Calculated properties

r²SCAN+rVV10 with HSE06 band edges gives a TaN(10-10) [P-62m]/Cu2CdGeSe4(103) [I-42m] stack (remark: this method failed a lab check: a barrier's change between two metals on one substrate) a φ_Bn of 0.19 eV and a φ_Bp of 0.62 eV.
r2SCAN gives Au3Y (P63/mmc) a zz component of the Au electric-field-gradient tensor in its principal axis system of -8.88 ×10²¹ V/m², an electric field gradient asymmetry η at the gold nucleus of 0.53, an abs(C_Q) for Au of 117 MHz and a max. NQR freq. (Au) of 61.4 MHz.
r²SCAN+rVV10 gives Sr3N (P63/mcm) a total DOS at the Fermi energy of 0.46 per eV per atom and a Sommerfeld constant without mass enhancement of 4.32 mJ/(mol K²).
r²SCAN+SOC predicts that Al4MnSr (Pmma) has a Mn orbital moment for magnetization along the c axis of 0.020 μB and a Mn orbital magnetic moment (spin quantization axis along b) of 0.020 μB.